Simulation summary

We ran r2SCAN on InAlN2 [I-42d] and found that its stiffness coefficient c11 is 247 GPa, its stiffness coefficient c12 is 138 GPa, its stiffness coefficient c13 is 141 GPa, its stiffness coefficient c33 is 228 GPa, its stiffness coefficient c44 is 133 GPa and its stiffness coefficient c66 is 125 GPa.

We ran r2SCAN on niobium(II) sulfide [P-6m2] and found that its stiffness coefficient c11 is 300 GPa, its stiffness coefficient c12 is 117 GPa, its stiffness coefficient c13 is 123 GPa, its stiffness coefficient c33 is 386 GPa and its stiffness coefficient c44 is 117 GPa.

When Zn2Mo3O8 [P6_3mc] is calculated with r²SCAN+U, the stiffness coefficient c11 is 360 GPa, the stiffness coefficient c12 is 147 GPa, the stiffness coefficient c13 is 121 GPa, the stiffness coefficient c33 is 253 GPa and the stiffness coefficient c44 is 49.3 GPa.

We ran r2SCAN on Co5Ni [C2/m] and found that its stiffness coefficient c44 is 159 GPa, its stiffness coefficient c55 is 88.2 GPa, its stiffness coefficient c66 is 149 GPa, its stiffness coefficient c15 is 52.1 GPa, its stiffness coefficient c25 is -1.1 GPa and its stiffness coefficient c35 is -49.6 GPa.

We ran r²SCAN+U on titanous fluoride [Cmmm] and found that its stiffness coefficient c44 is 19.9 GPa, its stiffness coefficient c55 is 9.5 GPa and its stiffness coefficient c66 is 108 GPa.

We ran r2SCAN on Mo3S4 [P-1] and found that its stiffness coefficient c44 is 93.8 GPa, its stiffness coefficient c55 is 84.6 GPa, its stiffness coefficient c66 is 80.0 GPa, its stiffness coefficient c14 is 20.8 GPa, its stiffness coefficient c15 is -6.1 GPa and its stiffness coefficient c16 is -1.8 GPa.

We ran r2SCAN on Ca3Ga2P4 [Pnnm] and found that its stiffness coefficient c11 is 63.6 GPa, its stiffness coefficient c12 is 37.9 GPa, its stiffness coefficient c13 is 33.3 GPa, its stiffness coefficient c22 is 125 GPa, its stiffness coefficient c23 is 40.1 GPa and its stiffness coefficient c33 is 136 GPa.

When VIr4Ga3 [I4/mmm] is calculated with r2SCAN, the stiffness coefficient c11 is 355 GPa, the stiffness coefficient c12 is 222 GPa, the stiffness coefficient c13 is 196 GPa, the stiffness coefficient c33 is 345 GPa, the stiffness coefficient c44 is 82.2 GPa and the stiffness coefficient c66 is 174 GPa.

We ran r²SCAN+rVV10 on Y4NiTe2Se [P2/m] and found that its stiffness coefficient c46 is 13.3 GPa.

When GaVMoO6 [P4_2nm] is calculated with r²SCAN+U, the stiffness coefficient c11 is 331 GPa, the stiffness coefficient c12 is 207 GPa, the stiffness coefficient c13 is 178 GPa, the stiffness coefficient c33 is 426 GPa, the stiffness coefficient c44 is 133 GPa and the stiffness coefficient c66 is 214 GPa.

When Sc9InAl2 [P4/mmm] is calculated with r2SCAN, the stiffness coefficient c11 is 113 GPa, the stiffness coefficient c12 is 42.8 GPa, the stiffness coefficient c13 is 42.8 GPa, the stiffness coefficient c33 is 111 GPa, the stiffness coefficient c44 is 52.8 GPa and the stiffness coefficient c66 is 54.0 GPa.

We ran r²SCAN+U on Cr2O(PO4) [C2/c] and found that its stiffness coefficient c44 is 85.2 GPa, its stiffness coefficient c55 is 106 GPa, its stiffness coefficient c66 is 73.7 GPa, its stiffness coefficient c15 is 26.7 GPa, its stiffness coefficient c25 is -8.2 GPa and its stiffness coefficient c35 is 9.3 GPa.